First-principles data

Compound  Symmetry  System  Functional  Remark  Formation energy with Fermi level in mid gap [eV]
Hg2CdZnS4  I-42m  Cd vacancy, in the growth that favours it most  r2SCAN with HSE06 band edges  -  1.83
ZrO2  Pca21  interstitial Na, in the growth that favours it most  r2SCAN with HSE06 band edges  further charges may be stable  1.91
delafossite copper indium oxide  R$\bar{3}$m  oxygen-site chlorine (Cl$_\text{O}$), growth conditions most conducive to defect formation  r2SCAN with HSE06 band edges  -  2.34
Mg2SiO4  P-3m1  Mg vacancy, site 3f at 0.5 0 0.5, in the growth that favours it most  r2SCAN with HSE06 band edges  -  1.50
monoclinic Ba$_{3}$Si$_{2}$As$_{4}$  C2/c  arsenic-site germanium (Ge$_\text{As}$), Wyckoff site 8f, x = 0.25, y = 0.2, z = 0.29, optimal growth conditions for forming this defect  r2SCAN+rVV10 with HSE06 band edges  -  1.18
cubic tungsten dinitride  Fd$\bar{3}$m  nitrogen vacancy (V$_\text{N}$), Δμ from equilibrium with the host's decomposition products  r2SCAN with HSE06 band edges  -  2.19
orthorhombic ZnSn$_{2}$O$_{5}$  Cmcm  zinc-site aluminum (Al$_\text{Zn}$), growth conditions most conducive to defect formation  r2SCAN with HSE06 band edges  -  -0.94
27R-SiC  R3m  P on C's site, site 3a at 0 0 0.25, in the growth that favours it most  r2SCAN with HSE06 band edges  -  1.53
RbAgSe4  P212121  N on Se's site, site 4a at 0.14 0.36 0.82, in the growth that favours it most  r2SCAN+rVV10 with HSE06 band edges  -  3.27
celestine (strontium sulfate)  Pnma  interstitial hydrogen (H$_\text{i}$), growth conditions most conducive to defect formation  r2SCAN with HSE06 band edges  -  2.25
tetragonal CaAl$_{2}$Te$_{4}$  P4/nbm  aluminum vacancy (V$_\text{Al}$), 2d position, fractional coordinates 0.75, 0.25, 0.5, optimal growth conditions for forming this defect  r2SCAN+rVV10 with HSE06 band edges  further charges may be stable  1.63
rhombohedral Y$_{6}$TeO$_{12}$  R$\bar{3}$  interstitial hydrogen (H$_\text{i}$), growth conditions most conducive to defect formation  r2SCAN with HSE06 band edges  further charges may be stable  0.62